Simulation summary

fluorinated α-Al2O3(0001), with 15.3 bridging F per nm², then modified (O replaced by 2 F: 0.7 per nm²), recoil ejection of O from the surface, kick along the outward normal to the O atom, which has 3 O-Al bonds to the surface and lies 4.54 Å below the highest atom, 1.37 nm² cell at 0 K by r2SCAN+rVV10 on r2SCAN geometries (remark: not checked against measurements) -> rigid dissociation energy for loss of neutral O (no atoms relaxed) 10.38 eV
gaseous PtCl2(cod), name: dichloro(1,5-cyclooctadiene)platinum by ωB97M-V//ωB97X-D3(BJ) -> C(2p) character of the attached electron's orbital at the anion's equilibrium geometry 41 %, Pt(5d) character of the attached electron's orbital at the anion's equilibrium geometry 34 %, Cl(3p) character of the attached electron's orbital at the anion's equilibrium geometry 15 %, proportion of the additional electron's orbital in the relaxed negative ion not described by the free atoms' occupied shells 4 %, √⟨r²⟩ of the excess-electron orbital at the anion's equilibrium structure 2.2 Å
β-Si3N4(0001) surface with 6.0 F atoms and 6.0 NH groups per nm², etch step (*N)SiF3 + H(g) → *N• + SiHF3(g) (H• breaking the last Si-N back bond, from the Si side; once the site has reacted with 2 HF), 1.50 nm² cell by r2SCAN+rVV10 -> dipole change Δμ per cell along the outward surface normal (TS minus starting surface) -0.39 e Å, change in outward dipole moment per cell after the reaction step and removal of any gaseous product, relative to the surface before the step 0.16 e Å
a-Si4O5N2, one NH3 molecule, at one cell's bottleneck, in a ring of 8 Si, 3 N and 5 O atoms, centred 2.03 Å from the nearest atom of the undisturbed glass, closest contact H to O 1.94 Å by rev-vdW-DF2 on r2SCAN+rVV10 geometries (remark: not checked against measurements; a learned potential made the glass; a lower path may be missing) -> E_TS − E_gas for permeation (TS: highest point of the easiest path through the glass, gas: free-gas reference state) 1.53 eV, percolation barrier for diffusion through the glass, measured from the deepest site 2.27 eV
wurtzite AlN (P6_3mc, hexagonal), Zr_{Al}-H_{i} pair, charge +1, spin 1/2, about Cs symmetry, nucleus: Al with 4 N at 1.88 to 1.90 Å, 3.63 Å from the atom with the most spin by DFT-HSE06 (remark: this charge is never the stable one; the isotropic part lacks core polarization) -> principal ²⁷Al hyperfine coupling of smallest magnitude 7.21 MHz, intermediate-magnitude principal value of the ²⁷Al hyperfine tensor 7.57 MHz, ²⁷Al principal hyperfine constant A_ii (largest in magnitude) 9.90 MHz
non-crystalline In–Ga–Zn oxide with [In]:[Ga]:[Zn] = 1:4:1, H atom (of a hydroxyl; nearest O at 0.981 and 1.97 Å; its O has Ga at 1.93 Å (which has 4 O), Zn at 1.95 Å (4 O)) at an O vacancy holding two H (charge +2; as one H on metal and a hydroxyl; the missing O was bonded to 2 Ga and 1 Zn; nearest metals Ga at 1.9 Å, Ga at 2.2 Å, Zn at 2.6 Å, Ga at 3.0 Å and Ga at 3.6 Å) by LAK on r2SCAN geometries (remark: such values missed their lab check, which had only other elements; a learned potential made the glass) -> C_Q(²H) 0.247 MHz, quadrupolar asymmetry parameter η_Q 0.06
dissociation of adsorbed CH3CH into CH2CH* and H* on Al-terminated Ni2Al3(10-11) by RPBE//rev-vdW-DF2 -> activation energy (E_a) relative to the adsorbed reactant state 1.19 eV
monoclinic HfO2 (P2_1/c, monoclinic), C_{O}-Sr_{Hf} pair, charge +2, on the O site with 3 Hf at 2.04 to 2.14 Å, atom: O with 1 C at 1.30 Å, 2 Hf at 2.17 to 2.41 Å and 1 Sr at 2.36 Å, 1.3 Å from the defect by HSE06 ΔSCF on r2SCAN geometries (remark: such values missed their lab check) -> O 1s binding energy shift with respect to the corresponding site in the pristine bulk 3.37 eV, O 1s core-level shift with respect to the site-averaged pristine bulk value 3.11 eV